DFT results

Crystal & System & Functional & Remark & ¹⁷O quadrupole coupling C_Q (eQV_zz/h) [MHz] \\
\hline
InGaZnO$_4$ in the amorphous phase & O atom (bonded to 2 In and 1 Ga; 3.00 Å from the defect) at interstitial H (charge -1; as a hydroxyl; nearest metals Zn at 2.4 Å, Zn at 2.5 Å, In at 2.6 Å, Zn at 3.0 Å and Ga at 3.4 Å) & HSE06 on r2SCAN geometries & such values missed their lab check; a learned potential made the glass; metals trap two of the electrons, and in HSE06 such forms are almost never as stable as charge +1 & 4.13 \\
amorphous oxide of In and Zn in the atomic ratio 1:5 & O atom (bonded to 4 Zn; 3.63 Å from the defect) at interstitial H (charge -1; as a hydroxyl; nearest metals Zn at 2.4 Å, Zn at 2.5 Å, Zn at 2.5 Å, Zn at 2.6 Å and Zn at 2.7 Å) & HSE06 on r2SCAN geometries & such values missed their lab check; a learned potential made the glass; metals trap two of the electrons, and in HSE06 such forms are almost never as stable as charge +1; includes a lasting rearrangement of the glass & 1.60 \\